{"compound": "vanadium and nitrogen co-doped monoclinic ZrO₂ (P21/c) with cation-site and anion-site dopant fractions of 12.5% and 6.25% respectively", "system": "stress-free, one quasi-random Zr28V4O60N4 cell", "method": "r²SCAN+rVV10", "effective coordination number of V": 4.0, "mean bond length of V [Å]": 1.809, "effective coordination number of Zr": 6.5, "mean bond length of Zr [Å]": 2.133, "effective coordination number of O": 3.2, "mean bond length of O [Å]": 2.106}